crystal  symmetry  theory  ε2 at 3 eV excluding the intraband (Drude) term  ε2 at 5 eV excluding the intraband (Drude) term
Zr2Ni4AlSi3  P-4m2  r2SCAN meta-GGA  15  9.3